Calculated properties

Formula & Space group & Functional & Result \\
\hline
Mg2MnH7 & P-421m & DFT (r2SCAN) & computed smallest direct band-gap energy E$_g$,dir 2.44 eV \\
Cu$_4$B$_4$S$_7$ & C2 & DFT (r2SCAN) & computed smallest direct band-gap energy E$_g$,dir 1.67 eV \\
Cs$_2$Ag$_2$ZnP$_2$ & C2/m & hybrid DFT (HSE06) & computed smallest direct band-gap energy E$_g$,dir 2.51 eV; calculated density 3.88 g/cc; E$_{compound}$ − E$_{competing}$ phases -17 meV atom⁻¹ \\
BaPtO3 & P63/mmc & DFT (r2SCAN) & computed smallest direct band-gap energy E$_g$,dir 0.87 eV \\